Computed values

Crystal; Space group; Case; Theory; Remark; Result
β-Ga2O3; C2/m; Fe on Ga's site next to Ge on Ga's site, charge +1, spin 5/2, on the Ga site with 4 O at a mean 1.84 Å and the Ga site with 6 O at a mean 2.00 Å, about C1 symmetry, nucleus: O with 2 Ga at 1.84 Å and 1 Fe at 1.96 Å, 1.96 Å from the atom with the most spin; DD-PBE0 on HSE06 geometries; -; "isotropic ¹⁷O hyperfine coupling a -15.6 MHz; axial ¹⁷O hyperfine coupling b (A∥ = a + 2b) -2.00 MHz; quadrupole coupling eQVzz/h of ¹⁷O 5.79 MHz; net spin on the atom (in its Voronoi cell) 0.108 electrons"
low quartz (O2Si); -; N substituting for O next to Zr substituting for Si (N_O–Zr_Si), charge +2, spin 1/2, about C1 symmetry, nucleus: O with 1 N at 1.32 Å, 1 Si at 1.74 Å and 1 Zr at 2.89 Å, 1.32 Å from the atom with the most spin; r2SCAN on HSE06 geometries; in a test radical the isotropic part was over 25% off the all-electron value; "isotropic ¹⁷O hyperfine coupling a -47.2 MHz; axial ¹⁷O hyperfine coupling b (A∥ = a + 2b) -51.1 MHz"
baddeleyite (O2Zr); -; Mn substituting for Zr (Mn_Zr), charge 0, spin 3/2, about C1 symmetry, nucleus: O with 1 Mn at 1.93 Å and 2 Zr at 2.18 to 2.21 Å, 1.93 Å from the atom with the most spin; DD-PBE0 on HSE06 geometries; -; "isotropic ¹⁷O hyperfine coupling a 1.56 MHz; axial ¹⁷O hyperfine coupling b (A∥ = a + 2b) 4.81 MHz; quadrupole coupling eQVzz/h of ¹⁷O -5.75 MHz; net spin on the atom (in its Voronoi cell) -0.009 electrons"
monoclinic HfO2; P21/c; Lu substituting for Hf next to Lu substituting for Hf (Lu_Hf–Lu_Hf), charge -1, spin 1/2, about C1 symmetry, nucleus: O with 2 Hf at 2.00 to 2.12 Å and 1 Lu at 2.15 Å, 2.85 Å from the atom with the most spin; r2SCAN on HSE06 geometries; "this charge is never the stable one; in a test radical the isotropic part was over 25% off the all-electron value"; "isotropic ¹⁷O hyperfine coupling a -11.2 MHz; axial ¹⁷O hyperfine coupling b (A∥ = a + 2b) -8.59 MHz"